We ran PBEsol on HfTi3C3N [Amm2, no. 38] and found that its density of states within about 0.2 eV of the Fermi energy is 0.231 states/eV per atom, its GH is 202.9 GPa, its VRH-averaged elastic modulus E is 485.7 GPa, its Poisson's ratio from the Hill-averaged bulk and shear moduli is 0.197, its longitudinal sound velocity vl (polycrystalline) is 8.490 km s⁻¹ and its S-wave velocity of the polycrystalline material is 5.216 km s⁻¹.